DFT results

Hf2Ti2MoIr3 (I-4m2) (+1% biaxial (001) strain at constant perpendicular cell length) was studied in PET-MAD-S 1.6 (machine-learned potential), where its energy relative to the unstrained cell equals 4.173 meV/atom and its mean in-plane stress, positive in tension equals 4.072 GPa.